First-principles data

CuScTe₂ (No. 12)
functional: r2SCAN+rVV10 shifted to the HSE06 gap
refractive index at 589 nm (at 49° from c): 3.52
refractive index at 589 nm (at 22° from a): 4.30
refractive index at 589 nm (along b): 4.40

chalcopyrite AgInS₂ (No. 122)
functional: r2SCAN shifted to the HSE06 gap
refractive index at 589 nm (across c): 2.71
refractive index at 589 nm (along c): 2.58
experimental value: refractive index 2.5 (chalcopyrite)

Ba6PtO5 (C2/m)
functional: r2SCAN shifted to the HSE06 gap
refractive index at 589 nm (along b): 2.39
refractive index at 589 nm (at 31° from a): 2.40
refractive index at 589 nm (at 11° from c): 2.42

K3Yb(SO4)3 (Cc)
functional: r2SCAN shifted to the HSE06 gap
refractive index at 589 nm (at 5° from c): 1.51
refractive index at 589 nm (along b): 1.53
refractive index at 589 nm (nearly perpendicular to the bc plane): 1.54

SrGaCmO₄ (No. 107)
functional: r2SCAN shifted to the HSE06 gap
refractive index at 589 nm (across c): 2.03
refractive index at 589 nm (along c): 2.06

Pb2B2S5 (P41212)
functional: r2SCAN shifted to the HSE06 gap + spin-orbit coupling
refractive index at 589 nm (across c): 3.36
refractive index at 589 nm (along c): 3.19

Y₂Ag₂Se₃S (No. 8)
functional: r2SCAN shifted to the HSE06 gap
refractive index at 589 nm (nearly perpendicular to the ab plane): 2.95
refractive index at 589 nm (at 5° from a): 2.99
refractive index at 589 nm (along b): 3.02

C₁₈H₁₇N₃O (No. 4)
functional: r2SCAN+rVV10 shifted to the HSE06 gap
refractive index at 589 nm (nearly perpendicular to the bc plane): 1.70
refractive index at 589 nm (along b): 1.87
refractive index at 589 nm (at 6° from c): 2.03

CsKPdH₂ (No. 107)
functional: r2SCAN shifted to the HSE06 gap
refractive index at 589 nm (across c): 3.31
refractive index at 589 nm (along c): 2.07

Tl₃Ac₂PuSe₆ (No. 12)
functional: r2SCAN+rVV10 shifted to the HSE06 gap
refractive index at 589 nm (nearly perpendicular to the ab plane): 2.58
refractive index at 589 nm (at 3° from a): 2.61
refractive index at 589 nm (along b): 2.64

C₁₀H₂₂Br₂N₂ (No. 15)
functional: r2SCAN+rVV10 shifted to the HSE06 gap
refractive index at 589 nm (along c): 1.64
refractive index at 589 nm (perpendicular to the bc plane): 1.65
refractive index at 589 nm (along b): 1.68

Lu2PoS2 (Immm)
functional: r2SCAN+rVV10 shifted to the HSE06 gap
refractive index at 589 nm (along a): 3.29
refractive index at 589 nm (along b): 2.64
refractive index at 589 nm (along c): 3.06

Tl₂HgF₄ (No. 65)
functional: r2SCAN shifted to the HSE06 gap
refractive index at 589 nm (along a): 1.80
refractive index at 589 nm (along b): 1.82
refractive index at 589 nm (along c): 1.88

mixed-valence perovskite CsAuBr₃
functional: r2SCAN+rVV10 shifted to the HSE06 gap
refractive index at 589 nm (across c): 1.14
refractive index at 589 nm (along c): 2.35

RbKSb₂S₄ (No. 5)
functional: r2SCAN+rVV10 shifted to the HSE06 gap
refractive index at 589 nm (along b): 2.22
refractive index at 589 nm (at 17° from a): 2.46
refractive index at 589 nm (at 14° from c): 2.97

FeInO3 (Pnma)
functional: r2SCAN+U shifted to the HSE06 gap
refractive index at 589 nm (along a): 2.37
refractive index at 589 nm (along b): 2.32
refractive index at 589 nm (along c): 2.35

Ca₃PbH₂ (No. 63)
functional: r2SCAN shifted to the HSE06 gap
refractive index at 589 nm (along a): 3.24
refractive index at 589 nm (along b): 3.21
refractive index at 589 nm (along c): 3.27

C₁₀H₂₀I₂N₂O₂Si₂ (No. 14)
functional: r2SCAN+rVV10 shifted to the HSE06 gap
refractive index at 589 nm (at 20° from c): 1.70
refractive index at 589 nm (at 34° from a): 1.78
refractive index at 589 nm (along b): 1.84

Ca₃Mg₂Cu₂Sb₄ (No. 164)
functional: r2SCAN+rVV10 shifted to the HSE06 gap
refractive index at 589 nm (across c): 4.26
refractive index at 589 nm (along c): 3.92

Ca2SbAt (R-3m)
functional: r2SCAN+rVV10 shifted to the HSE06 gap
refractive index at 589 nm (across c): 3.37
refractive index at 589 nm (along c): 3.07

CsFeOsO₆ (No. 149)
functional: r2SCAN+U shifted to the HSE06 gap
refractive index at 589 nm (across c): 2.88
refractive index at 589 nm (along c): 2.35

RbTlBeF4 (P21/m)
functional: r2SCAN shifted to the HSE06 gap
refractive index at 589 nm (at 48° from a): 1.58
refractive index at 589 nm (at 32° from c): 1.58
refractive index at 589 nm (along b): 1.59

Ac2MgVO6 (R-3)
functional: r2SCAN+U shifted to the HSE06 gap
refractive index at 589 nm (across c): 2.21
refractive index at 589 nm (along c): 2.24

BiZnF₅ (No. 15)
functional: r2SCAN shifted to the HSE06 gap
refractive index at 589 nm (along c): 1.63
refractive index at 589 nm (along b): 1.63
refractive index at 589 nm (perpendicular to the bc plane): 1.66